Calculated properties

## fluorinated (-111) facet of m-HfO₂ (θ_F = 18.3 nm⁻²), surface O atom (bonded to 3 Hf; 3.2 Å below the adsorbate-free surface's top heavy atom; one of 2 alike) beside intact adsorbed Ta(NMe2)5, at a coverage of 0.76/nm²
r2SCAN on r2SCAN+rVV10 geometries results
remark: the surface is metastable, as it has a lower form; a bond of the surface opens
Bader charge of O (ground state): -1.26 e
Bader charge of O (with the core hole, counting its charge): -0.76 e
range of the initial-state O 1s shifts over the like atoms (highest less lowest): 0.07 eV

## OH-terminated α-cristobalite SiO₂(101) bearing 4.9 single Si–OH groups per square nanometer, O atom (in C4H10AlO3; bonded to O and C; accepting an H bond from O) of the adsorbed product of the step O-AlEt2* + O3 → O-AlEt(CH2CH2-OOOH)* (earlier: AlEt3 monomer binds at O-H and loses Et as C2H6), at a coverage of 0.61/nm²
HSE06 ΔSCF on r2SCAN+rVV10 geometries results
remark: not checked against measurements; the product may have lower forms; less sure, as electrons probably drifted into a level that the hole pulls down
core-level O 1s binding-energy shift (relative to O bonded to O in gaseous O3): -2.76 eV